Computed values

| crystal | theory | remark | log10 of the rate constant of the forward reaction in s⁻¹ at 200 °C | log10 of the rate constant of the forward reaction in s⁻¹ at 300 °C | log10 of the rate constant of the forward reaction in s⁻¹ at 400 °C |
|---|---|---|---|---|---|
| Br loss from TiBr3* to give TiBr2* and Br* on Si-terminated C49-TiSi2(021) (a axis shortest, b axis longest) | harmonic transition-state theory on RPBE//rev-vdW-DF2 | the surface itself rearranges | 11.4 | 11.7 | 11.9 |